crystal	case	method	remark	mean bond length in cation plane 7 from the higher-E_vac surface [Å]	mean bond length in cation plane 8 from the higher-E_vac surface [Å]
t-Hf0.5Zr0.5O2 (112) slab in vacuum (P42/nmc, 8 cation layers)	indexed on a 3.6 × 3.6 × 5.2 Å cell, Hf and Zr in alternate planes, with 1 NH3 taken up on each face per 37 Å² cell	r²SCAN+rVV10	not checked against measurements; it may have no barrier to the lower form; sensitive to the arrangement of H; only metastable	2.110	2.091